| compound | space group | theory | result |
|---|---|---|---|
| Ac1 Sb2 Te6 Tl3 | C2/m, No. 12 | r2SCAN+rVV10 | V_zz(Ac) 8.35 ×10²¹ V/m²; η_Q(Ac) 0.59; V_zz(Sb) -2.88 ×10²¹ V/m²; η_Q(Sb) 0.42; absolute value of eQV_zz/h at the antimony nucleus 37.8 MHz; highest Sb NQR frequency 11.0 MHz |
| Ga2 Mg1 Sr4 | R-3m, No. 166 | r²SCAN | elastic stiffness C11 41.2 GPa; elastic stiffness C12 21.1 GPa; elastic stiffness C13 10.3 GPa; elastic stiffness C33 47.4 GPa; elastic stiffness C44 14.8 GPa; elastic stiffness C14 -3.7 GPa |
| Au1 Ba2 F2 Te2 | P-4m2, No. 115 | r2SCAN+rVV10 | Ba 5d PDOS at E_F (states/eV/Ba atom) 0.11; Au 5d PDOS at E_F (states/eV/Au atom) 0.45; Te 5s PDOS at E_F (states/eV/Te atom) 0.016; Te 5p PDOS at E_F (states/eV/Te atom) 1.04; F 2p PDOS at E_F (states/eV/F atom) 0.020 |
| Cr1 Hf2 Rh1 | P4/mmm, No. 123 | r²SCAN | imaginary part of the dielectric constant due to interband transitions at 0.5 eV 59; imaginary part of the dielectric constant due to interband transitions at 0.75 eV 53; imaginary part of the dielectric constant due to interband transitions at 1 eV 43; imaginary part of the dielectric constant due to interband transitions at 1.25 eV 31; imaginary part of the dielectric constant due to interband transitions at 1.5 eV 25; imaginary part of the dielectric constant due to interband transitions at 2 eV 17 |